DFT results

Compound; Symmetry; Method; Remark; Result
Y2O2(CN2); P-3m1; DFT (r2SCAN); -; average volume per atom 14 Å^3/atom
praseodymium palladium oxide PrPd2O4; I41/a; DFT (r2SCAN); "4f moments left out; the magnetic order is undecided"; "largest local moment 0.08 μB; magnetization 0.04 T; absolute value of the spin polarization at EF 31 %; energetic preference for ferromagnetism over the lowest-lying alternative ordering 1 meV per magnetic atom"